Calculated properties

ZrCl₄ on the clean TiN(111) surface, Ti-terminated (coverage 1.08 per nm², intact) was studied in vdW-DF2 (remark: the same calculation in r2SCAN+rVV10 missed its lab check; partly dissociated, with a bond stretched by over 18%; at best metastable, as a reacted form is lower in r2SCAN+rVV10), where its electronic adsorption energy ΔE_ads, exothermic negative equals -3.82 eV.
Within PBEsol on r²SCAN+rVV10 geometries, aluminum substituted on the hafnium site at the 180° domain wall on (010) in ferroelectric Pca2_1 Hf₀.₅Zr₀.₅O₂ (with the tetragonal pattern kept and the polar layers in register, cations ordered in planes that alternate along c, charge -1, defect at (0, 0, 0) of the non-polar parent's cell, one defect per 53 Å² of wall, wall moving with oxygen staying in its cation tetrahedron) (remark: not checked against measurements; the wall slides freely from some places; uncorrected for its images' field, which can attract the wall) is found to have an overall migration barrier of the domain wall past the defect in the easier direction of 0.458 eV and an E_a for domain-wall motion past the defect (overall, hard direction) of 0.458 eV.
polar orthorhombic (Pca21) HfO2 with N on 9.38% of the anion sites and compensating vacancies on 4.69% of the O sites (stress-free, Hf32O55N6 cell, single domain, axis 1 the long one and 3 along the polarization as counted from fluorite) was studied in r2SCAN (remark: not checked against measurements), where its piezoelectric modulus e33 equals -0.21 C/m2, its piezoelectric modulus e31 equals -1.09 C/m2, its piezoelectric modulus e32 equals -0.93 C/m2, its piezoelectric modulus e15 equals -0.05 C/m2 and its piezoelectric modulus e24 equals 0.69 C/m2.
C on B's site beside an adatom of H in free-standing monolayer h-BN was studied in r²SCAN+rVV10 + spin-orbit coupling (remark: the same atoms are lower as another defect; one charge is never the lowest in HSE06 (negative U); such values missed their lab check), where its transition level ε(2+/+) measured from the VBM equals -0.98 eV and its charge-state transition energy E(+2/+1) on the absolute vacuum scale equals -7.02 eV.
Interstitial Au in beta-Si3N4 in P63/m (charge 0, spin 1/2, about C3h symmetry, nucleus: N with 3 Si at 1.73 to 1.74 Å, 5.42 Å from the atom with the most spin, mean of 6 alike) was studied in DD-PBE0 on HSE06 geometries, where its a_iso(¹⁴N) equals 0.86 MHz, its nitrogen-14 anisotropic hyperfine parameter (A∥ − a)/2 equals 0.13 MHz, its ¹⁴N quadrupole coupling constant e²qQ/h equals -2.38 MHz and its integrated spin magnetization in the atom's Voronoi volume equals 0.003 electrons.
a parallel-plate capacitor of wurtzite-type AlN(0001) with both Pt(111) plates grounded (12 cation planes thick, fcc Pt strained to fit the film, abrupt single-domain model, at the interface that the polarization points away from) was studied in r²SCAN+rVV10 (remark: not checked against measurements; an electrode reconstructed), where its distance between the film's outermost cation plane and the first electrode plane equals 2.64 Å, its buckling of the first electrode layer equals 0.35 Å, its areal Bader charge density of the nearer half of the electrode equals 1.25 e/nm², its mean QTAIM charge of the outermost N atoms in the film equals -1.94 e and its maximum vertical offset Δz of the film's N from its outermost cations (positive toward the electrode) equals 0.53 Å.
Within PBEsol, TiZrAs in I4/mmm, #139 (r2SCAN structure) is found to have a Sharvin conductance per unit area through the (001) plane of 0.196 ×10¹⁵ S/m², a Sharvin conductance per unit area through the (100) plane of 0.545 ×10¹⁵ S/m², a Sharvin conductance per unit area through the (110) plane of 0.487 ×10¹⁵ S/m², a Sharvin conductance per unit area through the (101) plane of 0.532 ×10¹⁵ S/m² and a Sharvin conductance per unit area through the (111) plane of 0.482 ×10¹⁵ S/m².
Within G0W0@r²SCAN + r²SCAN relaxation energies, interstitial N in HfZrO4 in Cmmm (remark: a lower state may be missing; a charge may not be stable; the host's gap may be too narrow; not converged with the cell's size; not checked against measurements) is found to have a transition level ε(0/-) measured from the VBM of 2.03 eV.
An In atom (neighbours O at 2.10, 2.12, 2.12, 2.23, 2.28 and 2.46 Å; nearest metal Ga at 2.93 Å; 5.3 Å from the defect) at an O vacancy (charge +1; the missing O was bonded to 2 In and 1 Ga; nearest metals In at 1.7 Å, In at 2.1 Å, Ga at 2.1 Å, Ga at 3.2 Å and Zn at 3.4 Å) in amorphous phase of In-Ga-Zn-O with 2:1:2 cation stoichiometry was studied in r2SCAN (remark: not checked against measurements; a learned potential made the glass; it may ionize in a larger cell; this method's Ga and In couplings were 30 to 70% too small in two measured radicals; the isotropic part lacks core polarization; this form is never the stable one in HSE06), where its ¹¹⁵In Fermi contact hyperfine coupling equals 94.0 MHz, its ¹¹⁵In HFCC (smallest-magnitude principal component) equals 91.6 MHz, its ¹¹⁵In hyperfine coupling tensor principal component (intermediate in magnitude) equals 91.8 MHz and its largest-magnitude principal value of the ¹¹⁵In hyperfine tensor equals 98.4 MHz.
The adsorbed product of the step N2H4 → NHNH2* + H* (N2H4 dissociates at a bond to H) on (110) surface of molybdenum with a 2×1 superstructure of oxygen in threefold hollows at half-monolayer coverage (coverage 0.89 per nm²) was studied in r²SCAN on r²SCAN+rVV10 geometries (remark: the product may have lower forms), where its work function with the adsorbate present equals 4.33 eV.
Within LAK on r²SCAN geometries, a Zn atom (bonded to 5 O; 2.90 Å from the defect) at interstitial H (charge -1; as H on metal; nearest metals In at 1.9 Å, In at 1.9 Å, Zn at 2.8 Å, Zn at 2.9 Å and In at 3.1 Å) in amorphous In-Zn-O with In:Zn = 5:1 (remark: such values missed their lab check; a learned potential made the glass; usually not the lowest form at this charge; includes a lasting rearrangement of the glass) is found to have a C_Q(⁶⁷Zn) of -21.5 MHz.
Within HSE06 ΔSCF on r²SCAN geometries, the nitrogen–vacancy pair (V_Ge–N_Ge) in Ge-I (at the measured lattice, charge -3, atom: Ge with 1 N at 1.95 Å and 3 Ge at 2.47 to 2.53 Å, 2.0 Å from the defect) (remark: such values missed their lab check; one k-point can split like atoms by about 0.3 eV) is found to have a Ge 2p core-level shift relative to the perfect crystal of 0.03 eV.
Within r²SCAN+rVV10 with HSE06 band edges + a hydrogenic model with r²SCAN's band mass, the copper interstitial (Cuᵢ) in 1T-HfS₂ in P3̄m1, #164 (in the growth that favours it most, with chemical potentials relative to the elements of 0 eV for Cu) (remark: a lower state may be missing; not checked against measurements) is found to have a charge-state 0 formation energy (E_F at the VB maximum) of 0.65 eV.
[In(H₂O)₆]³⁺ + C₂H₂N₃⁻ ⇌ [In(C₂H₃N₃)(OH)(H₂O)₄]²⁺ + H₂O in water (ligand, in any protonation state: 1,2,4-triazole) was studied in ωB97M-V/C-PCM//B3LYP-D4 with no outer waters (remark: the same calculation in ωB97M-V/SMD missed its lab check), where its base-10 logarithm of the binding constant K at 25 °C equals 26.2.
the gas-phase DI channel e⁻ + RhCl₂(NH₂) → 2e⁻ + RhCl(NH₂)⁺ + Cl was studied in CCSD(T)//ωB97X-D3(BJ) (remark: not checked against measurements; some of this molecule's thresholds have a large triples correction; a ground state's spin is unsure), where its thermochemical threshold E_th(0 K) equals 11.65 eV.
Within PBEsol, an ordered alloy with Al on 1 of 16 Si sites in Si in Fd-3m (neutral Si15Al cell of symmetry F-43m, in shear on (111) along [11-2], other stresses relaxed) is found to have a shear stress based on instantaneous area at a shear strain γ of 21% of 5.49 GPa, a shear stress based on instantaneous area at a shear strain γ of 24.5% of 5.67 GPa, a shear stress based on instantaneous area at a shear strain γ of 28% of 5.83 GPa, a shear stress based on instantaneous area at a shear strain γ of 31.5% of 5.74 GPa and a shear stress based on instantaneous area at a shear strain γ of 35% of 5.36 GPa.
Mn_Ga at an (a+c)-type threading mixed dislocation in GaN in P6₃mc, #186 (Burgers vector 1/3⟨11-23⟩, line along [0001], glide plane (1-100), lowest core structure found, one defect per 10.4 Å of line) was studied in HSE06 on r²SCAN geometries (remark: the same calculation in r2SCAN missed its lab check in Si; may not be converged with the cell's size), where its binding energy to the dislocation in charge state 0 (positive = attractive) equals 1.73 eV, its binding energy to the dislocation in charge state +2 (positive = attractive) equals 2.61 eV and its binding energy to the dislocation in charge state -1 (positive = attractive) equals 1.27 eV.
In-doped rutile TiO₂ with 2 In replacing Ti and 1 O vacancy per 8 formula units (lowest arrangement found, stress-free, space group Imm2, the ideal rutile cell's axes a ≤ b, single domain at 0 K and fixed strain) was studied in PBEsol (remark: the same calculation in r2SCAN+rVV10 missed its lab check; undoped rutile TiO2 comes out much too soft), where its average static dielectric constant equals 35.6, its static dielectric constant ε_0 in the a direction equals 36.7, its static κ along the b axis equals 36.7 and its c-axis static dielectric constant equals 33.5.
a SiC(1 1 0) slab in F4̄3m, #216 (18.5 Å slab, relaxed in the 1×1 cell, cut between atomic planes 1.54 Å apart, with Si and C outermost on both sides, for the outermost C atom) was studied in r2SCAN, where its z − z_bulk (z along the outward surface normal) equals -0.01 Å, its in-plane shift Δr_∥ from the bulk lattice site equals 0.04 Å, its QTAIM atomic charge equals -2.63 e and its minimum C-Si distance equals 1.771 Å.
Within RPBE on r²SCAN geometries, the recoil ejection of O from the surface of α-quartz SiO2(0001) with 9.7 geminal silanols per nm² (kick along the outward normal to the O atom, which has 2 O-Si bonds to the surface and lies 1.51 Å below the highest atom, 1.44 nm² cell at 0 K) (remark: not checked against measurements) is found to have a vertical dissociation energy for removing a neutral oxygen atom at fixed geometry of 8.79 eV.
Within r2SCAN, the nearest metal to an H on metal at an O vacancy holding two H (charge 0) in low-density non-crystalline InGaZnO₄ (mass density 5.53 g/cm³) (remark: such values missed their lab check, which had only other elements; a learned potential made the glass; some sites aren't minima in HSE06) is found to have a site-averaged magnitude of C_Q for ¹¹⁵In (6 sites with In in that position) of 388 MHz, a minimum magnitude of the ¹¹⁵In quadrupolar coupling constant C_Q over 6 In sites of 107 MHz, a maximum magnitude of the ¹¹⁵In quadrupolar coupling constant C_Q over 6 In sites of 612 MHz and a ¹¹⁵In NQCC (C_Q) magnitude scatter (1σ, N = 6 In sites) of 207 MHz.
Within r2SCAN, an In atom (bonded to 5 O at 2.11 to 2.18 Å) in amorphous phase of In-Ga-Zn-O with 2:2:1 cation stoichiometry (defect-free, quenched sample 2) (remark: such values missed their lab check, which had only other elements; a learned potential made the glass) is found to have a ¹¹⁵In quadrupole coupling C_Q (eQV_zz/h) of 132 MHz and an electric-field-gradient (EFG) asymmetry η of 0.79.
Within r²SCAN+rVV10, initially bare Si0.5Ge0.5(100), with buckled dimers (p(2×2)), after adsorbing 4.9 HF per nm² (1.23 nm² cell) (remark: a rebuilt layer, which a real surface needn't reach; one random arrangement of the alloy) is found to have a mean net Bader charge before modification, lifted surface Si atoms bonded to 3 added F atoms of -0.15 e, a mean Bader charge of lifted surface Si bonded to 3 F from the added atoms, after modification of 2.12 e, a mean Si–Si back-bond length before modification (intact bonds, lifted surface Si bonded to 3 added F) of 2.322 Å and a Si–Si distance following modification, averaged over the intact back bonds of a lifted surface Si carrying 3 added F of 2.315 Å.
polar orthorhombic (Pca21) HfO2 with Lu on 6.25% of the cation sites and Ta on 6.25% of the cation sites (stress-free, one quasi-random Hf28Lu2Ta2O64 cell, uniform polarization reversal with the polar and spacer layers swapping roles) was studied in r2SCAN (remark: the same calculation in r2SCAN+rVV10 missed its lab check; another path to the same state is lower; real films switch at far lower fields), where its E_c,int from the path's maximum slope, forward direction equals 17.5 MV/cm and its ideal coercive field from the steepest point of the switching energy profile, backward equals 18.3 MV/cm.
F on O's site in amorphous In-Ga oxide (In:Ga = 1:1) (at an O site originally bonded to Ga at 1.88 Å, Ga at 1.93 Å, In at 2.17 Å) was studied in HSE06 (relaxed in HSE06) (remark: a learned potential made the glass; not checked against measurements; one site in one model; includes a lasting rearrangement of the glass), where its reaction energy E_r for occupying the vacant O site from ½F₂ (charge state going from 0 to +1, electron chemical potential at the CBM, negative if downhill) equals -4.91 eV and its reaction energy E_r for occupying the vacant O site from ½F₂ (charge state going from +2 to +1, electron chemical potential at the CBM, negative if downhill) equals -4.28 eV.
A substitutional silicon impurity at the gallium site (Si_Ga) in corundum-type Ga₂O₃ (charge +1) was studied in HSE06 (partly with r²SCAN force constants) + T-matrix (remark: not checked against measurements; the defect's scattering is probably a little low; a weak resonance can come from the cell's size), where its resonant frequency of phonon–defect scattering equals 3.3 THz.
Within r2SCAN, W on Al's site in a stack of amorphous Al2O3 between W(110) electrodes with 6.2 more O per nm² (2.4 Å from the electrode's outer plane at interface 1, at a site bonded to 4 O, 8.8×10¹³ per cm²) (remark: one site in one model; includes another atom's leaving its site) is found to have a defect-to-electrode electron transfer (Bader charge analysis) of 0.43, a d(W–O), shortest bond of the W atom of 1.88 Å and a Bader charge of the W atom of 1.95 e.
an isolated pair of neutral Kr and Hf atoms (lowest electronic state found, the interaction energy over the bare nuclei's repulsion) was studied in scalar-relativistic r²SCAN (remark: not checked against measurements; lacks spin-orbit coupling, which matters here), where its interatomic screening function at 3 Å separation equals 1.6e-05, its interatomic screening function at 3.25 Å separation equals 9.53e-06 and its interatomic screening function at 3.5 Å separation equals 6.4e-06.
the gas-phase dissociative electron attachment e⁻ + MgCl(NMe2) → Mg(NMe2)⁻ + Cl was studied in B2GP-PLYP-D3(BJ)//ωB97X-D3(BJ) (remark: not checked against measurements), where its thermochemical threshold E_th(0 K) equals 3.68 eV.
Within r²SCAN+rVV10, a surface Ti atom (bonded to 5 O, and to S of the adsorbate; 1.6 Å below the adsorbate-free surface's top heavy atom) beside intact adsorbed EtSH on hydroxylated anatase TiO₂(001) slab with 4.7 terminally bound OH per nm² of surface (coverage 0.78 per nm²) (remark: the real surface's full reconstruction is left out) is found to have a minimum Ti–O bond length of 1.82 Å, a largest bonded Ti–O distance of 1.98 Å and a bond length between surface Ti and adsorbate S of 2.73 Å.
Within harmonic transition-state theory on r²SCAN+rVV10//rev-vdW-DF2, the step in which adsorbed AlH₃ and adsorbed CoCl₂ react to give adsorbed AlH₃Cl and adsorbed CoCl on Al/Co-terminated CoAl(110) (remark: the same calculation in rev-vdW-DF2 missed its lab check on barriers; the energy of spin polarization is rev-vdW-DF2's; the program warned about an electronic state; may be too high, as its change with spin is borrowed; only an estimate, as no saddle converged; the slab's lower magnetic state isn't used) is found to have a log10 k_fwd (s⁻¹ per site, unit coverages) at 200 °C of 10.3, a log10 k_fwd (s⁻¹ per site, unit coverages) at 300 °C of 10.7, a log10 k_fwd (s⁻¹ per site, unit coverages) at 400 °C of 10.9 and a 300 °C reverse rate constant per site at unit coverages, log10(k/s⁻¹) of 9.7.
Within LAK ΔSCF on r²SCAN geometries, a Hf atom (bonded to 7 O at 2.07 to 2.38 Å and 1 F at 2.61 Å; bonded to the added F; 3.4 Å into the amorphous HfO2 from the electrode's outer plane) at F on O's site (1.9 Å into the amorphous HfO2 from the electrode's outer plane) in a stack of TiN(001)–amorphous HfO₂–TiN(001) junction with O added at an areal density of 5.2 nm⁻² (remark: atoms' shifts narrowly missed their lab check; one small model of the interface; the stack has a lower, rebuilt form; a final state screened by an electron from the metal, up to 1 eV under the poorly screened one; the shift's zero is unsure by a few tenths of an eV; the frozen core made Hf's shifts 21% too large in test molecules) is found to have a Hf 4f CLS vs. the mean BE 3–5.5 Å from the metal in defect-free a-HfO₂ of 0.68 eV.